First-principles data

* Ca5AgIn4 intermetallic (P4/mmm): r²SCAN mean Bader charge (Ca) 1.31 e, mean Bader charge (Ag) -1.37 e, mean Bader charge (In) -1.30 e
* Ba3BiAs (P21/c): r²SCAN+rVV10 mean Bader charge (Ba) 1.24 e, mean Bader charge (Bi) -1.83 e, mean Bader charge (As) -1.88 e
* titanium rhodium selenide Ti6RhSe2 (P-62m): r²SCAN mean Bader charge (Ti) 0.99 e, mean Bader charge (Rh) -2.50 e, mean Bader charge (Se) -1.72 e
* iron boride FeB4 (P63/mmc): r²SCAN mean Bader charge (Fe) 0.41 e, mean Bader charge (B) -0.10 e